[harmonic transition-state theory on r²SCAN+rVV10//rev-vdW-DF2] HCOOH* → CHOH* + O* on Ru(0001) precovered with 9.8 CO/nm², slab area 1.02 × 10⁻¹⁴ cm² per cell (remark: the same calculation in rev-vdW-DF2 missed its lab check on clean surfaces' barriers; any barrier to entering the layer is left out): decadic logarithm of the reactive sticking coefficient at 300 °C in the absence of blocking by the layer = -6.2
[harmonic transition-state theory on optB88-vdW//rev-vdW-DF2] decomposition of adsorbed Mo(CO)6 to adsorbed Mo(CO)5 and adsorbed CO on Mo(110) with 11.4 preadsorbed O atoms per nm², slab area 1.75 × 10⁻¹⁴ cm² per cell (remark: the same calculation in rev-vdW-DF2 missed its lab check on clean surfaces' barriers; the layer has a lower arrangement that the search missed; the layer rearranges into a higher form than its reference, and a lower one may exist; may be too fast, as any rise to the separated fragments isn't counted): decadic logarithm of the reactive sticking coefficient at 300 °C in the absence of blocking by the layer = -3.0